crystal  space group  system  theory  remark  surface energy per unit area [J/m2]
(10-10) hexagonal Fe6Ge2P surface  P-62m  slab thickness = 5.5 Å  MACE-MPA-0 (machine-learned potential)  -  1.7
orthorhombic EuH2 (europium dihydride)  Pnma  (001) facet, slab thickness = 13.8 Å  BEEF-vdW  doubtful: it includes the strain energy of another functional's geometry  0.8
(10-10) hexagonal Sc3ZnGa3Ge2 surface  P-62m  slab thickness = 11.8 Å  DFT (r2SCAN)  -  1.0
(110) tetragonal ordered Mg0.5Zn0.5Te surface  I-42d  slab thickness = 20.0 Å  hybrid DFT (HSE06)  -  0.3